DFT results

Y<sub>2</sub>HfO<sub>5</sub> (100) [Cmcm], outermost layer Y<sub>2</sub>HfO<sub>5</sub>, subsurface Y<sub>2</sub>HfO<sub>5</sub>, from the bulk band edges | HSE06 hybrid DFT | ionization potential 6.31 eV
Na2Cu(SO4)2·2H2O [P21/c], (010) surface, ending in H over O, from the bulk band edges | HSE06 hybrid DFT | ionization potential 7.93 eV
double perovskite Ca<sub>2</sub>CrTaO<sub>6</sub> (001), outermost layer Ca<sub>2</sub>O<sub>2</sub>, subsurface 2 O, from the bulk band edges | HSE06 hybrid DFT | ionization potential 4.61 eV
Ba<sub>2</sub>Cu<sub>2</sub>CoO<sub>2</sub>S<sub>2</sub> (101) [I4/mmm], outermost layer half a plane of O, subsurface Ba, from the bulk band edges | r2SCAN meta-GGA | ionization potential 3.09 eV
Mg<sub>2</sub>TiO<sub>2</sub>(BO<sub>3</sub>) [Pbam], (100) facet, outermost layer half a plane of Mg, subsurface 2 O, O, 2 O, B, Ti, Ti, B, 2 O, O, 2 O, 4 Mg and 2 O, from the bulk band edges | HSE06 hybrid DFT | ionization potential 4.16 eV
Ga-1212 (Sr₂PrCu₂GaO₇), (310) face, top layer Ga, then O, from the bulk band edges | r2SCAN meta-GGA (remark: 4f levels left out) | ionization potential 4.24 eV
Hf<sub>2</sub>NiRuSb<sub>2</sub> (110) [I-42d], outermost layer Hf<sub>2</sub>NiRuSb<sub>2</sub>, subsurface Hf<sub>2</sub>NiRuSb<sub>2</sub>, from the bulk band edges | r2SCAN meta-GGA | ionization potential 4.15 eV
Zn<sub>2</sub>P<sub>2</sub>S<sub>6</sub> (001) [C2/m], outermost layer 3 S, subsurface P, from the bulk band edges | HSE06 hybrid DFT | ionization potential 6.72 eV
Be2SeS [I-42d], (103) surface, ending in half a plane of Be over Se, from the bulk band edges | HSE06 hybrid DFT | ionization potential 6.77 eV
Tl<sub>2</sub>MnF<sub>5</sub>·H<sub>2</sub>O (110) [Cmcm], outermost layer half a plane of Tl, subsurface O, from the bulk band edges | HSE06 hybrid DFT | ionization potential 6.80 eV
Ba<sub>2</sub>V<sub>2</sub>Te<sub>2</sub>O<sub>11</sub> (100) [P2<sub>1</sub>/m], outermost layer 2 O, subsurface 2 Ba, from the bulk band edges | HSE06 hybrid DFT | ionization potential 6.46 eV
hexagonal Li<sub>2</sub>O<sub>2</sub> (0001) [P6<sub>3</sub>/mmc], outermost layer half a plane of Li, subsurface O, from the bulk band edges | HSE06 hybrid DFT | ionization potential 4.07 eV
YAgSn2S4 [P2/m], (100) surface, ending in half a plane of AgSn over 2 S, from the bulk band edges | r2SCAN meta-GGA | ionization potential 3.92 eV
RbY(SeO3)Cl2 [P-1], (001) surface, ending in Rb over Cl, Cl, Se, O and O, from the bulk band edges | HSE06 hybrid DFT | ionization potential 7.23 eV
Na<sub>2</sub>TiF<sub>6</sub> (10-10) [P321], outermost layer F, subsurface F, from the bulk band edges | HSE06 hybrid DFT | ionization potential 11.07 eV
Sr<sub>3</sub>LaRhO<sub>6</sub> (10-11) [R-3c], outermost layer half a plane of Rh, subsurface O, from the bulk band edges | HSE06 hybrid DFT | ionization potential 4.89 eV
thortveitite (Sc<sub>2</sub>Si<sub>2</sub>O<sub>7</sub>) [C2/m], (110) facet, outermost layer 2 O, subsurface Sc, from the bulk band edges | HSE06 hybrid DFT | ionization potential 8.69 eV
YO(OH) [P21/m], (100) surface, ending in H over 2 O, from the bulk band edges | HSE06 hybrid DFT | ionization potential 6.01 eV
SrNi<sub>2</sub>Fe(PO<sub>4</sub>)<sub>3</sub> (010) [Imma], outermost layer half a plane of O, subsurface half a plane of SrPO<sub>2</sub>, half a plane of O and NiO<sub>2</sub>, from the bulk band edges | HSE06 hybrid DFT | ionization potential 8.39 eV
C<sub>3</sub>H<sub>4</sub>KN<sub>7</sub>O (10-1) [P2<sub>1</sub>], outermost layer K (out of KH), subsurface O, H (out of KH) and HN<sub>2</sub>, from the bulk band edges | r2SCAN+rVV10 | ionization potential 5.37 eV
melilite-type Y<sub>2</sub>Be<sub>2</sub>GeO<sub>7</sub> (201), outermost layer 2 O, subsurface O, from the bulk band edges | r2SCAN meta-GGA | ionization potential 6.84 eV
Ca2PdO4 [Pbam], (120) surface, ending in half a plane of Pd over O, from the bulk band edges | r2SCAN meta-GGA | ionization potential 5.32 eV
PbTi<sub>2</sub>O<sub>6</sub> (10-1) [C2/m], outermost layer O, subsurface O and Ti, from the bulk band edges | r2SCAN meta-GGA | ionization potential 7.55 eV
C<sub>12</sub>H<sub>8</sub>Cl<sub>2</sub>FeN<sub>4</sub> (010) [P2<sub>1</sub>/c], outermost layer Cl, subsurface Fe, from the bulk band edges | r2SCAN+rVV10 | ionization potential 5.72 eV
Ba<sub>4</sub>InIrO<sub>8</sub> (041) [Cmmm], outermost layer BaO, subsurface 2 O, from the bulk band edges | HSE06 hybrid DFT | ionization potential 3.95 eV
Ca<sub>2</sub>ZrTiGe<sub>2</sub>O<sub>10</sub> (10-1) [P-1], outermost layer O, subsurface Ti, from the bulk band edges | r2SCAN meta-GGA | ionization potential 7.13 eV
AgInAl<sub>4</sub>Te<sub>8</sub> (001) [C2], outermost layer half a plane of Te, subsurface Al, Te, Te and InAl, from the bulk band edges | r2SCAN+rVV10 | ionization potential 5.17 eV
SrBi<sub>2</sub>Ta<sub>2</sub>O<sub>9</sub> (010) [Aea2], outermost layer SrO, subsurface 2 O, from the bulk band edges | r2SCAN meta-GGA | ionization potential 3.87 eV
Cu<sub>2</sub>CdGeSe<sub>2</sub>S<sub>2</sub> (111) [Fmm2], outermost layer half a plane of Cd, subsurface Se, from the bulk band edges | HSE06 hybrid DFT | ionization potential 5.19 eV
cubic Rb<sub>2</sub>TiF<sub>6</sub> (111), outermost layer Rb, subsurface 3 F, from the bulk band edges | HSE06 hybrid DFT | ionization potential 9.64 eV
Au<sub>3</sub>SnP<sub>7</sub> (100) [P2<sub>1</sub>/m], outermost layer Au<sub>2</sub>Sn, subsurface 2 P, from the bulk band edges | r2SCAN meta-GGA | ionization potential 4.85 eV
CaLa2O4 [Pnma], (100) surface, ending in half a plane of Ca over O, from the bulk band edges | r2SCAN meta-GGA | ionization potential 4.16 eV